Computed values

BaCa₃S₄ (Cmmm) by HSE06+BSE → refractive index n at 589 nm with electron-hole interaction 2.416
Sc3RuIr2Al3 (P-62m) by PBEsol+DMFT → maximum long-time d-shell magnetic moment in the paramagnetic phase 0.064 Bohr magnetons, largest equal-time local magnetic moment of any d shell 1.404 Bohr magnetons, m*/m_band 1.017